DFT results

1. trigonal HfTe2 in P-3m1, trigonal: WC density of states within about 0.2 eV of the Fermi level 0.302 states/eV per atom, mean Fermi velocity 5.230 10⁵ m/s
2. IrNiSi in F-43m: DFT-PBE density of states within about 0.2 eV of the Fermi level 0.872 states/eV per atom, mean Fermi velocity 3.453 10⁵ m/s
3. monoclinic AlB4N3As2 in Cm, monoclinic, using the AlB4N3P2 cell parameters: DFT-PBE density of states within about 0.2 eV of the Fermi level 0.173 states/eV per atom
4. rhombohedral Al4CoTi in R-3m, rhombohedral: AM05 density of states within about 0.2 eV of the Fermi level 0.789 states/eV per atom
5. rhombohedral CoHfGe2Si2 in R3m, rhombohedral, (11-20)-plane biaxial strain: -3%, cell clamped out of plane: AM05 density of states within about 0.2 eV of the Fermi level 0.252 states/eV per atom, energy relative to the unstrained cell 32.55 meV/atom, mean in-plane stress, positive in tension -11.78 GPa
6. CdSiAs2 in P3m1, at 2 GPa: DFT (r2SCAN) density of states within about 0.2 eV of the Fermi level 0.316 states/eV per atom, mean Fermi velocity 4.099 10⁵ m/s
7. hexagonal ordered VSe0.5S0.5 in P-6m2, hexagonal: DFT-PBEsol (remark: not the ground state) density of states within about 0.2 eV of the Fermi level 0.855 states/eV per atom, mean Fermi velocity 1.984 10⁵ m/s, spin polarisation near the Fermi level 25.57 %, largest spin moment on one atom 1.671 μB
8. trigonal TiZrHfTe6 in P3m1, trigonal, (0001)-plane biaxial strain: +1.5%, cell clamped out of plane: PBE+D3(BJ) density of states within about 0.2 eV of the Fermi level 0.379 states/eV per atom, energy relative to the unstrained cell 3.464 meV/atom, mean in-plane stress, positive in tension 1.353 GPa